Calculated properties

At the r²SCAN+U shifted to the HSE06 gap level, Mg₂TiTa₂O₈ in C2/c shows a real part of the refractive index for E ∥ b at 589 nm of 1.85, a RI at 589 nm (43° from the c axis) of 1.97 and a refractive index at 589 nm in a direction 42° from the a axis of 2.26.